At the DFT-PBE level, a 2D slab of Zr2Se2TeS (remark: doubtful: it includes the strain energy of another functional's geometry) shows an alloy formation energy referenced to the corresponding ZrSeTe and ZrSeS sheets of 4.876 meV/atom. At the DFT-PBEsol level, a 2D slab of Zr4Se4Te3S (remark: doubtful: the cell and its end members may not have kept one structure) shows an alloy formation energy referenced to the corresponding ZrSeTe and ZrSeS sheets of 3.416 meV/atom.